a C dangling bond (backed by three Si, a C adatom over a second-layer C) with added F near the interface of nitrided SiO2 on the polar faces of 4H-SiC (0.4 Å into the amorphous SiO2 from interface 1, the Si face, (0001), of 4H-SiC against nitrided SiO2) was studied in HISS (remark: one site in one model; shallow levels aren't counted; a lower structure may be missing), where its favored charge state with the Fermi energy at the 4H-SiC VBM equals 2 e and its equilibrium defect charge with E$_{F}$ aligned to the bottom of the conduction band of 4H-SiC equals 0.00 e.